Relaxed structures from a DFT study of these cases:
- an N vacancy with added F near the interface of Si3N4 on the polar faces of GaN
- an N vacancy near the interface of Si3N4 on the polar faces of GaN

They can include metastable forms and reference structures, such as a clean host or a free molecule. Learned potentials proposed many of the starting structures, and made any amorphous part.

A periodic cell (FGa75H21N145Si50), relaxed in r2SCAN:
292
Lattice="11.4786 0 0 -0.4415 11.4701 0 -0.2932 -0.2245 23.9293" pbc="T T T"
H 7.198 10.327 0.027
N 10.162 1.228 0.445
N 0.034 6.623 0.55
N 9.186 4.399 0.691
N 1.685 0.434 0.846
N 6.99 1.97 0.797
N 3.838 2.715 0.847
N 0.762 3.561 0.84
N 6.129 4.982 0.763
N 2.165 8.86 0.829
N 10.536 9.634 0.778
N 4.307 11.096 0.797
N 3.056 5.78 0.86
N 8.299 7.355 0.923
N 5.259 8.081 0.888
N 7.41 10.409 1.012
Ga 8.737 2.499 1.246
Ga 10.13 7.839 1.339
Ga 9.226 10.973 1.305
Ga 0.399 1.678 1.36
Ga 5.691 3.176 1.41
Ga 10.951 4.873 1.418
Ga 4.75 6.264 1.409
Ga 1.784 7.033 1.362
Ga 0.837 10.184 1.38
Ga 6.528 0.283 1.458
Ga 3.371 0.904 1.459
Ga 2.581 4.09 1.46
Ga 7.844 5.56 1.454
Ga 6.994 8.618 1.549
Ga 3.914 9.34 1.491
N 0.346 1.754 3.336
N 8.783 2.519 3.266
N 10.958 4.843 3.336
N 1.686 7.1 3.346
N 10.095 7.855 3.303
N 9.207 10.947 3.288
N 6.524 0.213 3.406
N 3.465 0.961 3.408
N 5.646 3.274 3.37
N 2.563 4.017 3.403
N 7.864 5.559 3.376
N 4.806 6.328 3.381
N 3.901 9.374 3.409
N 0.805 10.132 3.357
N 6.989 8.623 3.455
Ga 1.671 0.463 3.977
Ga 10.076 1.251 3.973
Ga 7.002 2.012 3.961
Ga 3.892 2.751 4.024
Ga 0.795 3.527 3.988
Ga 9.201 4.281 3.978
Ga 6.091 5.044 4.02
Ga 3.017 5.82 3.981
Ga -0.06 6.614 4.005
Ga 8.337 7.345 4.006
Ga 2.113 8.872 4.013
Ga 10.517 9.656 3.96
Ga 7.441 10.437 3.996
Ga 4.335 11.168 4.049
Ga 5.219 8.093 4.055
N 10.067 1.25 5.933
N 6.988 2.009 5.935
N 0.797 3.545 5.942
N 9.199 4.299 5.931
N 3.009 5.829 5.947
N -0.078 6.604 5.95
N 8.318 7.36 5.946
N 10.504 9.664 5.922
N 7.425 10.43 5.948
N 1.672 0.482 5.951
N 3.888 2.771 5.974
N 6.095 5.055 5.964
N 5.209 8.112 5.99
N 2.117 8.894 5.962
N 4.329 11.177 5.99
Ga 6.539 0.23 6.597
Ga 3.441 0.99 6.598
Ga 0.354 1.767 6.582
Ga 8.743 2.519 6.58
Ga 5.656 3.269 6.596
Ga 2.563 4.051 6.601
Ga 10.964 4.816 6.586
Ga 7.864 5.573 6.564
Ga 4.766 6.322 6.611
Ga 1.696 7.105 6.589
Ga 10.079 7.886 6.575
Ga 6.983 8.641 6.574
Ga 3.881 9.392 6.605
Ga 0.79 10.169 6.589
Ga 9.186 10.939 6.572
N 3.448 1.002 8.549
N 0.349 1.79 8.542
N 8.734 2.534 8.537
N 10.972 4.833 8.539
N 7.852 5.588 8.502
N 1.698 7.119 8.533
N 10.072 7.904 8.518
N 6.968 8.649 8.521
N 3.874 9.388 8.544
N 9.166 10.952 8.524
N 6.518 0.225 8.567
N 5.649 3.268 8.552
N 2.563 4.058 8.563
N 4.764 6.32 8.562
N 0.783 10.178 8.561
Ga 9.189 4.339 9.129
Ga -0.07 6.639 9.149
Ga 8.301 7.372 9.125
Ga 1.679 0.517 9.159
Ga 10.066 1.259 9.162
Ga 6.974 2.01 9.184
Ga 3.879 2.784 9.217
Ga 0.813 3.561 9.23
Ga 6.104 5.049 9.173
Ga 2.99 5.841 9.229
Ga 5.204 8.114 9.166
Ga 2.121 8.891 9.196
Ga 10.474 9.688 9.173
Ga 7.411 10.42 9.17
Ga 4.29 11.161 9.192
N 8.304 7.392 11.042
N 1.677 0.538 11.095
N 10.049 1.27 11.104
N 9.193 4.381 11.054
N 6.116 5.01 11.128
N -0.067 6.691 11.073
N 5.202 8.089 11.099
N 7.388 10.42 11.149
N 4.256 11.111 11.144
N 6.982 1.99 11.176
N 3.875 2.789 11.177
N 0.817 3.588 11.223
N 2.972 5.873 11.183
N 2.095 8.918 11.165
N 10.435 9.744 11.158
Ga 0.766 10.225 11.581
Ga 6.455 0.194 11.663
Ga 8.78 2.602 11.681
Ga 10.96 4.923 11.666
Ga 7.85 5.638 11.743
Ga 4.776 6.295 11.75
Ga 10.052 7.921 11.727
Ga 6.962 8.604 11.72
Ga 3.424 0.988 11.828
Ga 0.339 1.774 11.808
Ga 5.642 3.243 11.781
Ga 9.1 11.022 11.801
Ga 2.593 4.104 11.937
Ga 1.654 7.153 11.886
Ga 3.87 9.284 11.871
H 0.268 1.578 13.341
H 3.557 1.01 13.401
F 0.572 10.498 13.431
N 9.021 2.952 13.527
N 6.094 0.003 13.607
N 10.84 5.251 13.61
N 5.064 6.126 13.628
N 9.953 7.854 13.625
N 6.951 8.318 13.613
N 8.104 5.764 13.658
H 4.935 10.74 13.68
N 2.984 4.302 13.812
N 1.354 7.379 13.789
N 3.975 8.706 13.773
N 9.071 -0.05 13.906
N 5.614 3.129 13.907
H 0.043 4.594 14.021
H 6.592 3.406 14.073
Si 9.203 4.575 14.096
Si 8.367 7.427 14.163
Si 5.396 7.707 14.21
Si -0.23 6.925 14.292
H 0.521 2.633 14.423
Si 4.585 4.694 14.378
H 9.387 10.889 14.4
Si 5.684 1.413 14.716
Si 8.956 1.689 14.662
Si 2.455 8.443 14.685
Si 7.046 11.138 14.672
N 0.619 3.354 15.144
N 7.361 1.353 15.219
Si 1.071 10.343 15.214
Si 2.226 3.886 15.279
N 1.658 0.62 15.446
N 9.266 4.244 15.75
N 10.808 10.47 15.686
N 10.222 1.74 15.838
N 3.417 2.696 15.839
N 4.745 0.459 15.94
N 5.7 7.654 15.923
N 8.477 7.836 15.876
N -0.38 6.791 16.036
N 6.638 10.164 15.965
N 4.72 4.824 16.108
Si 0.018 0.66 16.19
Si 10.692 3.377 16.172
Si 3.064 1.123 16.276
N 2.855 7.935 16.33
H 9.108 5.011 16.392
N 1.975 5.228 16.41
Si 7.055 8.555 16.467
Si 9.816 7.574 16.924
Si 4.553 3.331 16.998
Si 4.437 7.896 16.988
Si 5.314 10.836 16.969
H 6.504 2.115 17.148
N 1.381 10.03 17.075
Si 3.467 5.397 17.229
Si 0.522 5.736 17.159
Si -0.273 10.137 17.34
N -0.368 4.171 17.609
N 4.307 9.555 17.594
Si 2.57 9.118 17.717
N 5.725 2.37 17.753
H 6.84 6.015 17.849
N 2.603 1.337 17.912
N -0.125 0.279 17.962
N 10.331 8.882 17.975
N 9.423 6.401 18.103
N 6.886 0.112 18.203
N 3.504 3.981 18.204
N 4.154 6.644 18.171
N 7.107 8.743 18.179
H 2.089 0.571 18.322
N 0.642 6.715 18.613
H 8.719 2.116 18.759
Si 7.953 5.958 18.809
Si 2.693 2.701 18.936
Si 7.402 10.339 18.908
Si 10.088 3.856 19.042
N 9.674 2.178 19.097
Si 5.921 1.252 19.186
N 8.377 4.39 19.35
Si 10.4 0.655 19.376
Si 10.596 6.484 19.386
N 2.179 8.784 19.436
N 9.01 10.649 19.515
Si 6.529 8.099 19.749
Si 10.137 9.266 19.666
Si 4.316 6.237 19.878
N 5.001 -0.106 19.98
N 1.334 2.991 19.98
Si 1.637 7.218 19.989
N 3.865 2.253 20.095
N 10.954 4.94 20.078
N 5.461 4.861 20.199
N 2.596 5.811 20.309
N 7.524 6.828 20.262
N 9.927 7.738 20.34
N 4.931 7.892 20.332
N 6.668 9.729 20.342
N 6.434 2.438 20.402
N 2.167 0.284 20.524
Si 7.137 4.01 20.455
Si 1.148 4.616 20.625
N -0.003 9.858 20.625
Si 1.745 10.024 20.63
Si 3.796 0.708 20.81
Si 4.922 3.327 20.773
Si 4.805 9.702 20.842
N 11.008 0.913 21.129
Si 1.148 1.563 21.062
H -0.362 10.69 21.114
Si 8.718 7.342 21.485
H 0.191 8.202 21.544
N 0.726 7.334 21.593
N 3.163 9.857 21.729
Si 7.288 10.069 21.937
N 8.385 0.261 22.152
N 7.374 4.284 22.191
N 0.785 4.801 22.332
N 8.228 8.716 22.338
N 4.518 3.618 22.42
N 9.563 5.997 22.373
N 5.558 10.135 22.435
H 7.583 0.801 22.501
N 4.096 0.93 22.485
Si 9.821 1.239 22.489
N 1.683 2.274 22.548
N 10.127 3.012 22.523
H 5.498 6.109 22.563
Si -0.15 6.21 22.661
Si 8.979 4.375 22.845
Si 5.79 4.712 22.941
Si 0.386 3.328 23.047
Si 4.074 10.821 22.98
Si 3.432 2.39 23.057
H 1.934 8.634 23.736
H 10.17 9.392 23.686
H 7.952 7.293 23.841
H 5.001 7.913 23.797

A periodic cell (FGa75H21N145Si50, charge +2), relaxed in r2SCAN:
292
Lattice="11.4786 0 0 -0.4415 11.4701 0 -0.2932 -0.2245 23.9293" pbc="T T T"
H 7.208 10.32 0.028
N 10.156 1.232 0.448
N 0.032 6.631 0.548
N 9.183 4.405 0.693
N 1.681 0.436 0.845
N 6.985 1.972 0.796
N 0.759 3.566 0.845
N 6.126 4.983 0.77
N 2.161 8.862 0.834
N 10.532 9.639 0.783
N 4.298 11.094 0.794
N 3.836 2.714 0.851
N 3.053 5.78 0.862
N 8.297 7.358 0.926
N 5.256 8.082 0.894
N 7.407 10.41 1.014
Ga 8.728 2.504 1.252
Ga 10.127 7.844 1.344
Ga 9.223 10.974 1.313
Ga 0.398 1.681 1.364
Ga 5.688 3.176 1.416
Ga 10.948 4.878 1.422
Ga 4.746 6.266 1.413
Ga 1.782 7.035 1.366
Ga 0.834 10.186 1.385
Ga 6.524 0.284 1.455
Ga 3.365 0.903 1.464
Ga 2.58 4.092 1.466
Ga 7.841 5.564 1.46
Ga 3.91 9.339 1.496
Ga 6.99 8.618 1.554
N 0.345 1.753 3.34
N 8.781 2.518 3.27
N 10.957 4.843 3.34
N 10.094 7.856 3.308
N 9.206 10.947 3.295
N 6.521 0.211 3.405
N 3.462 0.959 3.413
N 5.644 3.271 3.375
N 2.562 4.014 3.408
N 7.863 5.558 3.381
N 4.805 6.326 3.385
N 1.685 7.099 3.352
N 3.899 9.373 3.416
N 0.803 10.133 3.364
N 6.989 8.622 3.46
Ga 1.669 0.462 3.979
Ga 10.075 1.25 3.975
Ga 7 2.009 3.959
Ga 3.891 2.748 4.024
Ga 0.794 3.525 3.988
Ga 9.199 4.28 3.977
Ga 6.091 5.041 4.018
Ga 3.016 5.817 3.978
Ga -0.061 6.613 4.004
Ga 8.337 7.344 4.005
Ga 2.111 8.871 4.015
Ga 10.516 9.657 3.962
Ga 7.439 10.437 3.995
Ga 4.334 11.167 4.048
Ga 5.218 8.091 4.052
N 10.069 1.247 5.942
N 6.988 2.004 5.938
N 0.797 3.538 5.947
N 9.199 4.294 5.934
N 3.009 5.821 5.949
N 8.321 7.357 5.95
N 10.506 9.663 5.932
N 1.672 0.477 5.964
N 3.888 2.764 5.98
N 6.097 5.049 5.966
N -0.079 6.598 5.955
N 5.211 8.108 5.992
N 2.116 8.89 5.973
N 7.427 10.429 5.953
N 4.329 11.174 5.995
Ga 6.539 0.227 6.591
Ga 3.442 0.986 6.596
Ga 0.354 1.763 6.582
Ga 8.743 2.515 6.574
Ga 5.657 3.264 6.589
Ga 2.563 4.043 6.593
Ga 10.963 4.808 6.579
Ga 7.865 5.568 6.555
Ga 4.768 6.315 6.598
Ga 1.697 7.095 6.576
Ga 10.081 7.882 6.566
Ga 6.986 8.638 6.563
Ga 3.886 9.388 6.594
Ga 0.79 10.166 6.587
Ga 9.187 10.937 6.569
N 8.735 2.527 8.538
N 10.974 4.82 8.542
N 7.856 5.583 8.501
N 1.7 7.101 8.531
N 10.078 7.902 8.522
N 6.975 8.645 8.518
N 3.884 9.38 8.545
N 9.17 10.948 8.536
N 6.517 0.219 8.572
N 3.448 0.993 8.562
N 0.352 1.779 8.558
N 5.649 3.261 8.554
N 2.562 4.045 8.566
N 4.768 6.31 8.556
N 0.788 10.172 8.592
Ga 9.188 4.33 9.118
Ga -0.072 6.624 9.126
Ga 8.305 7.366 9.108
Ga 5.216 8.1 9.143
Ga 1.685 0.52 9.159
Ga 10.063 1.259 9.16
Ga 6.975 2.006 9.175
Ga 3.882 2.778 9.21
Ga 0.814 3.552 9.227
Ga 6.109 5.042 9.157
Ga 3 5.823 9.207
Ga 2.136 8.867 9.152
Ga 10.469 9.682 9.158
Ga 7.41 10.415 9.158
Ga 4.294 11.153 9.182
N 8.32 7.396 11.032
N 1.683 0.52 11.146
N 10.046 1.275 11.111
N 9.19 4.376 11.051
N 6.123 5.005 11.122
N -0.071 6.676 11.061
N 5.22 8.07 11.086
N 7.392 10.418 11.148
N 6.979 1.985 11.178
N 3.874 2.779 11.181
N 0.816 3.568 11.24
N 2.982 5.851 11.175
N 2.109 8.885 11.156
N 10.45 9.75 11.208
N 4.254 11.094 11.152
Ga 0.792 10.197 11.451
Ga 10.953 4.904 11.65
Ga 6.457 0.191 11.651
Ga 8.77 2.604 11.681
Ga 7.856 5.643 11.719
Ga 4.787 6.278 11.734
Ga 10.059 7.908 11.716
Ga 6.976 8.602 11.695
Ga 3.445 0.985 11.838
Ga 0.322 1.765 11.824
Ga 5.644 3.243 11.763
Ga 1.651 7.114 11.807
Ga 3.891 9.259 11.817
Ga 9.086 11.038 11.799
Ga 2.592 4.087 11.936
H 3.587 1.037 13.421
H 0.248 1.503 13.36
N 8.993 2.973 13.535
N 6.07 0.01 13.6
N 10.829 5.243 13.597
N 8.11 5.804 13.634
N 5.067 6.097 13.632
N 10.005 7.869 13.626
N 6.99 8.328 13.597
N 4.021 8.591 13.732
H 4.912 10.752 13.659
N 2.963 4.318 13.82
N 1.376 7.291 13.771
N 9.031 -0.002 13.912
N 5.587 3.127 13.905
F 1.448 10.058 13.912
H 0.021 4.576 14.011
H 6.566 3.396 14.074
Si 9.178 4.599 14.084
Si 8.405 7.45 14.151
Si 5.493 7.656 14.199
Si -0.239 6.88 14.297
H 0.468 2.658 14.437
Si 4.578 4.664 14.385
H 9.341 10.948 14.415
Si 2.712 7.901 14.58
Si 5.632 1.419 14.697
Si 8.895 1.726 14.677
Si 7.013 11.164 14.671
N 0.575 3.385 15.149
N 7.304 1.373 15.223
Si 2.195 3.9 15.283
Si 0.889 10.605 15.308
N 1.568 0.775 15.526
N 9.224 4.314 15.744
N 10.694 10.62 15.668
N 3.406 2.73 15.846
N 4.694 0.462 15.927
N 10.128 1.817 15.899
N 5.74 7.642 15.917
N 8.499 7.869 15.861
N 6.612 10.172 15.949
N -0.378 6.781 16.032
N 4.716 4.841 16.113
Si 10.637 3.449 16.174
Si -0.087 0.788 16.309
Si 3.059 1.179 16.306
N 2.894 7.867 16.258
H 9.048 5.082 16.379
N 1.962 5.236 16.417
Si 7.073 8.578 16.462
N 1.31 9.878 16.814
Si 9.811 7.558 16.921
Si 4.559 3.353 17.008
Si 4.483 7.882 16.988
Si 5.292 10.849 16.956
H 6.495 2.117 17.14
Si 3.456 5.395 17.238
Si 0.506 5.728 17.175
Si -0.346 10.146 17.302
N 4.251 9.553 17.516
N 11.09 4.187 17.617
Si 2.544 9.089 17.625
N 5.713 2.37 17.743
H 6.832 6.01 17.846
N 2.605 1.338 17.935
N -0.099 0.268 18.002
N 10.311 8.889 17.953
N 9.409 6.404 18.102
N 6.853 0.113 18.19
N 3.498 3.987 18.209
N 4.136 6.659 18.163
N 7.086 8.758 18.169
H 2.074 0.595 18.365
N 0.62 6.73 18.599
H 8.738 2.109 18.728
Si 7.938 5.956 18.814
Si 7.378 10.353 18.906
Si 2.696 2.712 18.958
N 9.683 2.174 19.093
Si 10.079 3.86 19.063
Si 5.895 1.264 19.188
N 2.117 8.828 19.335
Si 10.389 0.657 19.437
N 8.374 4.392 19.354
Si 10.581 6.486 19.392
N 8.996 10.656 19.498
Si 10.118 9.274 19.663
Si 6.522 8.108 19.753
Si 4.31 6.245 19.885
N 4.983 -0.106 19.962
N 1.335 3.006 19.987
Si 1.618 7.241 19.965
N 3.881 2.251 20.088
N 10.953 4.949 20.08
N 5.451 4.867 20.19
N 2.585 5.84 20.288
N 7.514 6.835 20.258
N 9.909 7.749 20.326
N 4.915 7.906 20.309
N 6.657 9.739 20.338
N 6.433 2.442 20.398
N 2.152 0.305 20.509
Si 7.137 4.011 20.465
Si 1.145 4.632 20.636
N -0.014 9.872 20.597
Si 1.731 10.049 20.597
Si 3.787 0.706 20.811
Si 4.923 3.333 20.781
Si 4.792 9.712 20.834
N 11.002 0.916 21.143
Si 1.141 1.578 21.076
H -0.374 10.68 21.124
Si 8.708 7.351 21.489
H 0.175 8.215 21.526
N 0.716 7.351 21.566
N 3.143 9.862 21.689
Si 7.273 10.082 21.941
N 8.372 0.273 22.147
N 7.37 4.292 22.192
N 0.785 4.816 22.335
N 8.22 8.731 22.326
N 4.515 3.62 22.422
N 9.56 6.008 22.365
N 5.537 10.136 22.423
H 7.567 0.819 22.478
N 4.081 0.928 22.481
Si 9.806 1.249 22.517
N 10.126 3.022 22.521
N 1.68 2.285 22.552
H 5.49 6.109 22.563
Si -0.153 6.224 22.665
Si 8.975 4.384 22.851
Si 5.785 4.715 22.953
Si 4.056 10.819 22.98
Si 3.429 2.393 23.065
Si 0.383 3.34 23.055
H 1.928 8.636 23.742
H 10.17 9.399 23.691
H 7.947 7.288 23.845
H 4.998 7.912 23.803

A periodic cell (FGa75H21N145Si50), relaxed in r2SCAN:
292
Lattice="11.4786 0 0 -0.4415 11.4701 0 -0.2932 -0.2245 23.9293" pbc="T T T"
H 7.208 10.322 0.023
N 10.159 1.229 0.446
N 0.033 6.626 0.546
N 9.184 4.401 0.69
N 1.682 0.434 0.841
N 6.988 1.97 0.792
N 3.836 2.713 0.844
N 0.76 3.563 0.839
N 6.128 4.981 0.762
N 2.163 8.86 0.828
N 10.534 9.636 0.778
N 4.302 11.092 0.789
N 3.055 5.78 0.856
N 8.299 7.356 0.922
N 5.259 8.08 0.887
N 7.409 10.409 1.008
Ga 8.732 2.501 1.248
Ga 10.13 7.84 1.341
Ga 9.225 10.973 1.308
Ga 0.398 1.68 1.361
Ga 5.688 3.175 1.409
Ga 10.95 4.875 1.418
Ga 4.749 6.264 1.409
Ga 1.783 7.033 1.362
Ga 0.835 10.185 1.381
Ga 6.524 0.282 1.451
Ga 3.368 0.902 1.456
Ga 2.581 4.091 1.46
Ga 7.842 5.561 1.455
Ga 6.992 8.618 1.549
Ga 3.912 9.339 1.491
N 0.347 1.756 3.335
N 8.784 2.52 3.264
N 10.959 4.845 3.336
N 1.686 7.101 3.346
N 10.096 7.856 3.304
N 9.208 10.949 3.288
N 6.523 0.213 3.399
N 3.464 0.961 3.404
N 5.645 3.274 3.367
N 2.563 4.018 3.402
N 7.864 5.56 3.375
N 4.806 6.329 3.379
N 3.901 9.374 3.408
N 0.805 10.134 3.356
N 6.99 8.623 3.453
Ga 1.671 0.463 3.98
Ga 10.077 1.252 3.974
Ga 7.002 2.012 3.959
Ga 3.891 2.751 4.022
Ga 0.796 3.528 3.99
Ga 9.201 4.282 3.978
Ga 6.091 5.044 4.02
Ga 3.017 5.821 3.983
Ga -0.059 6.615 4.008
Ga 8.338 7.347 4.007
Ga 2.113 8.873 4.015
Ga 10.518 9.658 3.964
Ga 7.441 10.438 3.995
Ga 4.335 11.169 4.048
Ga 5.219 8.094 4.054
N 10.07 1.252 5.932
N 6.99 2.011 5.929
N 0.799 3.545 5.943
N 9.202 4.301 5.929
N 3.01 5.831 5.949
N 8.322 7.362 5.946
N 10.507 9.667 5.924
N 7.429 10.433 5.944
N 1.672 0.482 5.953
N 3.888 2.772 5.971
N 6.098 5.056 5.962
N -0.075 6.606 5.954
N 5.212 8.114 5.987
N 2.118 8.895 5.964
N 4.33 11.179 5.987
Ga 6.541 0.232 6.595
Ga 3.442 0.992 6.599
Ga 0.355 1.768 6.587
Ga 8.745 2.521 6.579
Ga 5.658 3.269 6.593
Ga 2.566 4.052 6.603
Ga 10.966 4.817 6.588
Ga 7.867 5.574 6.563
Ga 4.769 6.324 6.611
Ga 1.7 7.108 6.595
Ga 10.082 7.889 6.578
Ga 6.986 8.645 6.574
Ga 3.884 9.394 6.605
Ga 0.792 10.17 6.596
Ga 9.188 10.942 6.575
N 3.446 1.004 8.548
N 0.351 1.79 8.548
N 8.739 2.535 8.53
N 5.649 3.269 8.543
N 10.976 4.835 8.542
N 7.859 5.589 8.5
N 1.705 7.125 8.543
N 10.078 7.91 8.521
N 6.975 8.653 8.518
N 3.881 9.389 8.542
N 9.17 10.956 8.526
N 6.521 0.227 8.556
N 2.567 4.061 8.566
N 4.77 6.322 8.56
N 0.788 10.178 8.572
Ga 9.191 4.335 9.132
Ga -0.066 6.642 9.147
Ga 8.305 7.375 9.122
Ga 1.682 0.519 9.168
Ga 10.064 1.263 9.169
Ga 6.975 2.011 9.184
Ga 3.883 2.784 9.219
Ga 0.817 3.562 9.232
Ga 6.109 5.047 9.168
Ga 3 5.841 9.23
Ga 5.213 8.117 9.167
Ga 2.135 8.897 9.204
Ga 10.473 9.695 9.181
Ga 7.411 10.427 9.178
Ga 4.297 11.166 9.189
N 8.316 7.394 11.038
N 1.671 0.533 11.113
N 10.049 1.277 11.111
N 9.199 4.378 11.059
N 6.123 5.009 11.115
N -0.059 6.695 11.075
N 5.217 8.09 11.097
N 7.392 10.425 11.145
N 4.25 11.118 11.123
N 6.985 1.996 11.151
N 3.877 2.788 11.178
N 0.822 3.587 11.227
N 2.982 5.873 11.189
N 2.118 8.93 11.189
N 10.439 9.754 11.176
Ga 0.771 10.223 11.567
Ga 6.447 0.192 11.713
Ga 8.766 2.597 11.693
Ga 10.963 4.921 11.661
Ga 7.854 5.64 11.732
Ga 10.057 7.925 11.723
Ga 6.975 8.615 11.714
Ga 3.435 0.98 11.837
Ga 0.332 1.776 11.814
Ga 5.652 3.238 11.777
Ga 4.792 6.293 11.753
Ga 9.085 11.039 11.831
Ga 2.6 4.098 11.938
Ga 1.666 7.158 11.853
Ga 3.922 9.318 11.89
H 0.27 1.567 13.348
H 3.484 1.005 13.406
N 9.002 2.946 13.548
F 0.539 10.374 13.523
N 6.145 0.062 13.551
N 10.847 5.246 13.608
N 8.124 5.772 13.642
N 5.126 6.057 13.625
N 9.98 7.859 13.627
N 6.984 8.292 13.603
N 4.023 8.533 13.719
N 2.971 4.318 13.818
N 1.35 7.381 13.795
N 9.06 -0.027 13.907
N 5.597 3.11 13.893
H 0.045 4.584 14.021
H 6.572 3.384 14.075
Si 9.196 4.572 14.091
Si 8.393 7.423 14.155
Si 5.472 7.633 14.2
Si -0.24 6.904 14.301
H 0.489 2.643 14.433
Si 4.596 4.645 14.376
H 9.357 10.929 14.438
Si 5.705 1.347 14.636
Si 2.629 8.149 14.623
Si 6.992 11.151 14.608
Si 8.901 1.692 14.702
H 2.212 9.752 14.699
N 0.593 3.369 15.148
Si 0.92 10.477 15.215
N 7.34 1.358 15.316
Si 2.208 3.889 15.28
N 1.597 0.682 15.492
N 10.705 10.554 15.703
N 3.386 2.709 15.845
N 9.252 4.285 15.751
N 4.717 0.465 15.919
N 10.173 1.78 15.891
N 5.725 7.628 15.922
N 8.487 7.839 15.868
N 6.628 10.162 15.931
N -0.382 6.782 16.041
N 4.721 4.812 16.109
Si 10.664 3.411 16.174
Si -0.043 0.723 16.268
Si 3.066 1.136 16.271
N 2.879 7.878 16.296
H 9.089 5.059 16.382
N 1.968 5.227 16.418
Si 7.061 8.572 16.445
Si 9.805 7.558 16.926
N 1.295 9.896 16.903
Si 5.301 10.84 16.916
Si 4.548 3.318 16.994
Si 4.466 7.883 16.987
H 6.458 2.064 17.104
Si 3.469 5.381 17.228
Si 0.514 5.727 17.167
Si -0.333 10.132 17.323
N 4.268 9.554 17.535
N -0.38 4.176 17.618
Si 2.543 9.1 17.64
N 5.714 2.352 17.744
H 6.829 6.001 17.848
N 2.61 1.319 17.917
N -0.102 0.265 18.005
N 10.299 8.877 17.973
N 9.411 6.394 18.106
N 6.868 0.096 18.186
N 3.502 3.972 18.207
N 4.15 6.639 18.163
N 7.092 8.743 18.164
H 2.068 0.574 18.329
H 8.767 2.097 18.644
N 0.624 6.717 18.609
Si 7.939 5.949 18.811
Si 2.686 2.694 18.936
Si 7.386 10.337 18.894
N 9.672 2.168 19.103
Si 10.081 3.851 19.053
Si 5.922 1.243 19.166
Si 10.391 0.649 19.413
N 8.372 4.384 19.353
Si 10.582 6.48 19.389
N 2.141 8.807 19.371
N 8.996 10.646 19.514
Si 6.52 8.099 19.738
Si 10.119 9.264 19.668
Si 4.311 6.235 19.873
N 4.989 -0.104 19.968
N 1.317 2.992 19.972
Si 1.625 7.229 19.968
N 3.837 2.261 20.114
N 10.945 4.94 20.083
N 5.454 4.859 20.196
N 2.587 5.823 20.295
N 7.513 6.829 20.258
N 9.915 7.737 20.339
N 4.919 7.896 20.314
N 6.658 9.729 20.333
N 6.419 2.43 20.393
N 2.155 0.288 20.517
Si 7.132 3.995 20.454
Si 1.142 4.618 20.622
N -0.012 9.857 20.614
Si 1.735 10.031 20.605
Si 3.788 0.708 20.805
Si 4.913 3.325 20.77
Si 4.797 9.706 20.827
N 11.001 0.91 21.139
Si 1.142 1.568 21.062
H -0.369 10.677 21.124
Si 8.706 7.341 21.484
H 0.184 8.207 21.535
N 0.721 7.341 21.578
N 3.151 9.852 21.702
Si 7.276 10.07 21.93
N 8.376 0.261 22.152
N 7.371 4.277 22.188
N 0.783 4.806 22.329
N 8.218 8.719 22.331
N 4.519 3.614 22.42
N 9.557 5.999 22.37
N 5.545 10.131 22.423
H 7.573 0.803 22.496
N 4.085 0.923 22.48
Si 9.812 1.24 22.5
N 1.679 2.278 22.545
N 10.125 3.014 22.522
H 5.497 6.105 22.56
Si -0.153 6.215 22.657
Si 8.975 4.376 22.845
Si 5.789 4.708 22.941
Si 0.383 3.331 23.047
Si 4.062 10.814 22.972
Si 3.43 2.388 23.054
H 1.93 8.634 23.735
H 10.169 9.394 23.686
H 7.951 7.291 23.841
H 5.001 7.912 23.796
